TiTa₂Mo (Immm) | DFT (PBEsol) | N(E) within ~0.4 eV of EF 1.154 states/eV per atom
Y3Ni6Al2 (Im-3m) | GAM | N(E) within ~0.4 eV of EF 0.647 states/eV per atom